Computed values

Rh₇Ni (Immm, No. 71)
functional: DFT-PBEsol
volume per atom: 13.2 A^3/atom

Zr₂TaTe₆ (C2/m, No. 12), freestanding sheet, 1L
functional: rev-vdW-DF2
formation energy from the elements: -0.58 eV atom⁻¹